Simulation summary

PBEsol predicts that tetragonal CoIrSi (space group P4/nmm) has a reflectance at 589 nm of 48.05 %, a refractive index at 589 nm of 3.303, a refractive index at 193 nm of 2.059 and an extinction coefficient at 193 nm of 2.020.
HSE06 predicts that tetragonal TiYGe (space group P4/nmm) has a theoretical band gap of 0.0 eV.
PBEsol gives orthorhombic ordered InBr₀.₅Cl₀.₅ (space group Pmmn) (2:2 superlattice) a density of 4.393 g/cm³, a mean distance to the nearest neighbour of 3.141 Å, a lattice constant a of 4.510 Å, a lattice constant b of 6.415 Å, a lattice constant c of 9.015 Å and a mean distance from Br to its 6 nearest neighbours of 3.238 Å.
r2SCAN predicts that monoclinic ordered Si₀.₅Ge₀.₅S₂ (space group Pc) (2:2 superlattice) has a density of 2.732 g/cm³, a mean distance to the nearest neighbour of 2.162 Å, a lattice constant a of 5.938 Å, a lattice constant b of 7.943 Å, a lattice constant c of 5.936 Å and a β of the conventional cell of 96.14 °.
HSE06 gives tetragonal ordered Al₀.₅Ga₀.₅Te (space group P4/mmm) (1:1 superlattice) a theoretical band gap of 0.0 eV.
PBEsol predicts that tetragonal ordered KBr₀.₅Cl₀.₅ (space group P4/mmm) (3:3 superlattice) has a volume of 33 Å³ per atom.
PBEsol predicts that tetragonal CdRu₂Y₃ (space group P4/mmm) has a volume of 21 Å³ per atom.
LDA gives trigonal AuPtAg₄ (space group P3̄m1) (1:1 superlattice) a density of states within about 0.4 eV of the Fermi level of 0.304 states/eV per atom.
SevenNet-0 (machine-learned potential) gives tetragonal Ga₄Pt₄YLa (space group P4mm) (1:1 superlattice) a highest zone-centre vibration of the computed cell of 229.2 cm⁻¹.
PBEsol gives tetragonal SnZnAsP (space group P4̄) (2:2 superlattice) a volume of 24 Å³ per atom.
PBEsol predicts that tetragonal PdNiSc₂ (space group P4/mmm) (3:3 superlattice) has a density of states within about 0.4 eV of the Fermi level of 0.729 states/eV per atom.
SOGGA gives orthorhombic Pd₃Nb (space group Pmmn) a density of states within about 0.4 eV of the Fermi level of 0.576 states/eV per atom.
r2SCAN predicts that Zr2Ir4SnSi (space group C2/m) (2 + 2 superlattice) has a density of 13.41 g/cm³, a mean distance to the nearest neighbour of 2.602 Å, a lattice constant a of 10.89 Å, a lattice constant b of 3.467 Å, a lattice constant c of 14.40 Å and a β of the conventional cell of 90.49 °.
HSE06 gives monoclinic VCaSrO₃ (space group P2/m) (1:1 superlattice) (remark: not the ground state) a formation energy of -2.7 eV per atom.
r2SCAN predicts that orthorhombic YGe₃ (space group Cmcm) has a lattice constant a of 4.022 Å, a lattice constant b of 21.10 Å, a lattice constant c of 3.897 Å, a density of 6.160 g/cm³, a mean distance to the nearest neighbour of 2.606 Å and a mean distance from Ge to its 2 nearest neighbours of 2.596 Å.
HSE06 predicts that tetragonal Pd₂LaSbP (space group P4/nmm) has a density of states within about 0.4 eV of the Fermi level of 0.281 states/eV per atom.